First-principles data

Task: estimate the RPBE//rev-vdW-DF2 result for the decomposition of adsorbed Al(N(CH<sub>3</sub>)<sub>2</sub>)(acac) to adsorbed Al(acac) and N(CH<sub>3</sub>)<sub>2</sub> fragments on RuAl(110) with Al/Ru termination (acac: acetylacetonate) (remark: this method puts whole depositions too far uphill).
Answer: ΔE<sub>r</sub> (each adsorbed species calculated separately) 0.41 eV

Q: What does r²SCAN give for an In atom (with a share of the trapped electrons; neighbours O at 2.11, 2.31, 2.34 and 2.34 Å; nearest metal Zn at 2.61 Å; 2.2 Å from the defect) at an O vacancy holding one H (charge -1; as H on metal; the missing O was bonded to 1 In and 3 Zn; nearest metals Zn at 1.9 Å, Zn at 2.1 Å, Zn at 2.1 Å, In at 2.2 Å and Zn at 3.1 Å) in amorphous oxide of In and Zn in the atomic ratio 1:3 (remark: such values missed their lab check, which had only other elements; a learned potential made the glass; it may ionize in a larger cell; metals trap two of the electrons, and in HSE06 such forms are almost never as stable as charge +1)?
A: The C_Q(¹¹⁵In) is -247 MHz and the electric-field-gradient (EFG) asymmetry η is 0.35.

Task: estimate the PBEsol on r2SCAN+rVV10 geometries result for a superlattice of alternating (100) layers of anatase TiO<sub>2</sub> and SiO<sub>2</sub> (2 and 1 cation planes in turn, stress-free, space group P1, the ideal anatase cell's axes) (remark: not checked against measurements).
Answer: mean Born dynamical charge of titanium in the a direction 5.67 e, avg. Ti Born effective charge (BEC, bb component) 6.34 e, average c-axis Born charge of titanium 5.29 e, mean Born dynamical charge of silicon in the a direction 4.53 e, avg. Si Born effective charge (BEC, bb component) 3.59 e and average c-axis Born charge of silicon 3.61 e

Q: What does PBE0-D3(BJ)/SMD//B3LYP-D4 give for Si–N bond cleavage in Si(NH<sub>2</sub>)<sub>2</sub>(OH)-N(SiH<sub>3</sub>)<sub>2</sub> (a silicon nitride cluster model) by HF<sub>2</sub>⁻ with NH<sub>4</sub>⁺ in aqueous solution (microsolvated by 3 additional H2O, c(preassociated etchant) = 1 mol/L, associative path) (remark: this method missed its lab check; the change with temperature is unreliable; probably overstates the barrier, as another protonated group would leave first; another path, with a much lower barrier, may be taken instead; ωB97M-V's Si-N barriers are far below those from measured etch rates)?
A: The log10 of the Eyring rate constant per bond (s⁻¹) at 80 °C and 1 M preassociated etchant is 1.9.

Q: What does PBEsol on HSE06 geometries give for the N<sub>C</sub>-Si<sub>C</sub> complex in 4H-silicon carbide (4H polytype, charge 0, spin 1/2, on the hexagonal site of C and the quasi-cubic site of C, about Cs symmetry, nucleus: Si with 3 C at 1.87 to 1.90 Å and 1 N at 1.88 Å, 2.78 Å from the atom with the most spin) (remark: this charge is never the stable one)?
A: The integrated spin magnetization in the atom's Voronoi volume is 0.079 electrons.

Q: What does HSE06 ΔSCF on r2SCAN+rVV10 geometries give for a C atom (bonded to 2 F and C; one of 2 alike) of intact adsorbed hexafluorobutadiene on fluorinated monoclinic HfO<sub>2</sub>(-111) surface (18.3 F/nm²) (θ = 0.76 nm⁻²) (remark: its lab check passed, but had no case like this; the surface is metastable, as it has a lower form)?
A: The C 1s binding energy (referenced to the vacuum level of the adsorbate-free surface, calibrated to one measured line) is 295.81 eV.

Task: estimate the ωB97X-D3(BJ) result for the transition state of the gas-phase ligand exchange Pt(CH3)2(cod) + SiH2I2 → Pt(CH3)(cod)I + SiH2ICH3 (singlet path, step 2 of 2; cod: 1,5-cyclooctadiene).
Answer: Si–C separation for the bond created by the reaction 2.05 angstrom and Mayer bond order of the new Si–C bond made by the reaction 0.82

Task: estimate the r²SCAN result for Ti diffusion along the coincident-site Cu(111)/Si<sub>3</sub>N<sub>4</sub>(0001) heterointerface (β-Si<sub>3</sub>N<sub>4</sub>) (periodic interface cell with 9:1 surface cells, 0° between the lattices, Si<sub>3</sub>N<sub>4</sub> strain -0.3% × -0.3%) (remark: this method missed its lab check; an idealized interface; may depend on the cell's width).
Answer: change in diffusion activation energy from bulk to boundary (direction of lowest activation energy) -0.41 eV and segregation-corrected activation energy difference, Q<sub>gb</sub> + E<sub>seg</sub> − Q<sub>bulk</sub> (easiest direction) -1.26 eV

Q: What does HSE06 on r2SCAN geometries give for GaAlAs2 (P-4m2) with Cd on 6.25% of the Al sites (6.8×10²⁰ cm⁻³) (ordered alloy, periodic array of neutral dopants, at the undoped r2SCAN lattice, no spin-orbit coupling) (remark: not checked against measurements)?
A: The depth of the Fermi level below the VBM (pristine host, same hole density, compensating jellium) is 0.200 eV.

Q: What does HSE06 on r2SCAN geometries give for an In atom (bonded to 5 O at 2.08 to 2.32 Å) in amorphous In-Ga-Zn oxide (In:Ga:Zn = 3:2:1) (defect-free, quenched sample 4) (remark: such values missed their lab check, which had only other elements; a learned potential made the glass)?
A: The C_Q(¹¹⁵In) is -303 MHz.

Task: estimate the r2SCAN with HSE06 band edges result for interstitial Pt in HfZrO4 (P21) (an ordered alloy) (remark: a further charge may be stable; a lower state may be missing).
Answer: max. stable charge state q 4 e and lowest stable charge state -4 e

Task: estimate the r²SCAN result for Pca2₁ Hf<sub>0.25</sub>Zr<sub>0.75</sub>O<sub>2</sub> with 6.25% Sr on cation sites, compensated by vacancies on 3.12% of O sites (no applied stress, one SQS realization with cell contents Zr<sub>23</sub>Hf<sub>7</sub>Sr<sub>2</sub>O<sub>62</sub>) (remark: not checked against measurements).
Answer: bulk modulus (Voigt–Reuss–Hill average) 188 GPa and shear modulus (Voigt–Reuss–Hill average) 92 GPa

Q: What does rev-vdW-DF2 give for the elementary step AlH<sub>2</sub>Cl* → AlH<sub>2</sub>* + Cl* on the Al/Cu-terminated θ-CuAl<sub>2</sub>(101) surface (remark: this method missed its lab check)?
A: The E<sub>a</sub> from the adsorbed reactant is 0.22 eV and the energy of the activated complex relative to the reactant in the gas phase is -1.29 eV.

Task: estimate the r2SCAN+rVV10 result for a C atom (bonded to 3 H and C) of intact adsorbed EtOH on pristine Cu<sub>2</sub>O (111) facet (θ = 0.81 nm⁻²) (remark: another termination may be more stable; the surface is metastable, as it has a lower form; includes a rearrangement of the slab).
Answer: shortest C–H bond 1.09 angstrom, max. C-H bond distance 1.10 angstrom, C-C bond distance 1.50 angstrom and height relative to the topmost heavy atom of the surface before adsorption 2.3 angstrom

Q: What does RPBE//r2SCAN+rVV10 give for the reaction O-H* + GaCl3 → O-GaCl2* + HCl (first ligand exchange) on InGaZnO<sub>4</sub> (amorphous, OH coverage 6.9 nm⁻²) (1.16 nm² supercell) (remark: not checked against measurements; includes a rearrangement of the surface; one patch of a glass that a learned potential made)?
A: The energy of adsorption of the unreacted species (exothermic taken as negative) is -1.00 eV.

Q: What does PBEsol ΔSCF on HSE06 geometries give for a Ga atom (bonded to 4 N at 1.95 to 1.96 Å; 3.4 Å from the defect's centre; 4.2 Å into the Al0.25Ga0.75N from the interface at the Ga face (0001) of GaN) (the higher in binding energy of 2 such) at interstitial H (charge +1; 5.3 Å into the Al0.25Ga0.75N from the interface at the Ga face (0001) of GaN) in a stack of Al<sub>0.25</sub>Ga<sub>0.75</sub>N grown pseudomorphically on GaN(0001) (remark: atoms' shifts narrowly missed their lab check; one small model of the interface; the alloy is an ordered stand-in)?
A: The change in the same atom's Ga 2p binding energy on introducing the defect is 0.28 eV, the initial-state Ga 2p binding energy shift relative to the same atom in the defect-free structure is 0.28 eV and the Ga 2p chemical shift due to final-state effects, relative to the same atom in the defect-free system is 0.00 eV.